Computed values

Crystal & Space group & Functional & Result \\
\hline
LiGa3As2Te2 & P-4m2 & r²SCAN with spin-orbit coupling & r2SCAN spin splitting at the valence band maximum 7 meV; coefficient of the k-linear term in the valence-band-edge spin splitting calculated with r2SCAN 0.41 eV Å; proportion of Rashba-type spin texture at the VB edge calculated with r²SCAN 0.00 %; r²SCAN spin-splitting energy ΔE at the CBM 0.000 meV; CBM k-linear spin-splitting strength (r2SCAN+SOC) 0.33 eV Å \\
Mo$_{2}$Bi$_{28}$O$_{47}$ & P1, No. 1 & r²SCAN with spin-orbit coupling & r2SCAN spin splitting at the valence band maximum 0.000 meV; coefficient of the k-linear term in the valence-band-edge spin splitting calculated with r2SCAN 0.02 eV Å; proportion of Rashba-type spin texture at the VB edge calculated with r²SCAN 0.00 %; r²SCAN spin-splitting energy ΔE at the CBM 32 meV; CBM k-linear spin-splitting strength (r2SCAN+SOC) 0.27 eV Å \\
BaTe$_{3}$ & P$\bar{4}$2$_{1}$m, No. 113 & r²SCAN with spin-orbit coupling & r2SCAN spin splitting at the valence band maximum 0.000 meV; coefficient of the k-linear term in the valence-band-edge spin splitting calculated with r2SCAN 0.05 eV Å; proportion of Rashba-type spin texture at the VB edge calculated with r²SCAN 0.00 %; r²SCAN spin-splitting energy ΔE at the CBM 21 meV; valley splitting at the valence band maximum (r2SCAN) 0.000 meV \\
Bi$_{4}$Ge$_{3}$O$_{12}$ & I$\bar{4}$3d, No. 220 & r²SCAN with spin-orbit coupling & r2SCAN spin splitting at the valence band maximum 0.000 meV; r²SCAN spin-splitting energy ΔE at the CBM 30 meV; valley splitting at the valence band maximum (r2SCAN) 0.000 meV \\
In$_{7}$Te$_{10}$ & R32, No. 155 & r²SCAN with spin-orbit coupling & r2SCAN spin splitting at the valence band maximum 9 meV; coefficient of the k-linear term in the valence-band-edge spin splitting calculated with r2SCAN 0.18 eV Å; proportion of Rashba-type spin texture at the VB edge calculated with r²SCAN 0.00 %; single-axis spin fraction at the valence band edge in r²SCAN 36 %; overall uniaxial spin fraction at the valence band maximum in r²SCAN 36 % \\
Pt$_{2}$NaSe$_{3}$ & P6$_{3}$mc, No. 186 & r²SCAN with spin-orbit coupling & r2SCAN spin splitting at the valence band maximum 81 meV; coefficient of the k-linear term in the valence-band-edge spin splitting calculated with r2SCAN 0.44 eV Å; proportion of Rashba-type spin texture at the VB edge calculated with r²SCAN 57 %; single-axis spin fraction at the valence band edge in r²SCAN 99 %; overall uniaxial spin fraction at the valence band maximum in r²SCAN 50 % \\
TaTl$_{3}$Se$_{2}$S$_{2}$ & Fmm2, No. 42 & r²SCAN with spin-orbit coupling & r2SCAN spin splitting at the valence band maximum 13 meV; coefficient of the k-linear term in the valence-band-edge spin splitting calculated with r2SCAN 0.40 eV Å; proportion of Rashba-type spin texture at the VB edge calculated with r²SCAN 62 %; single-axis spin fraction at the valence band edge in r²SCAN 99 %; overall uniaxial spin fraction at the valence band maximum in r²SCAN 99 % \\
CaCuSeF & P4/nmm & r²SCAN with spin-orbit coupling & r2SCAN spin splitting at the valence band maximum 0.000 meV; coefficient of the k-linear term in the valence-band-edge spin splitting calculated with r2SCAN 0.00 eV Å; proportion of Rashba-type spin texture at the VB edge calculated with r²SCAN 0.00 %; r²SCAN spin-splitting energy ΔE at the CBM 0.000 meV; CBM k-linear spin-splitting strength (r2SCAN+SOC) 0.00 eV Å \\